t-Hf<sub>0.5</sub>Zr<sub>0.5</sub>O<sub>2</sub> (P42/nmc), clamped to the polar phase's (011) plane at -1% biaxial strain, in its own lowest orientation, one quasi-random Hf16Zr16O64 cell / DFT-LDA (remark: not checked against measurements) / average ion-clamped dielectric constant ε<sub>∞</sub>: 5.39